First-principles data

BEEF-vdW on rev-vdW-DF2 geometries predicts that an ordered monolayer of the alcohol C18H38O (R-OH → RO* + H*, R = octadecyl, H* on a surface anion) on uncoated AlN(10-10) substrate (molecular coverage 2.59 nm⁻², 2 per periodic cell) (remark: this kind of calculation missed its lab check; such changes were mostly too negative) has a change in work function on coating (the step in the vacuum level, with no band bending) of -0.16 eV.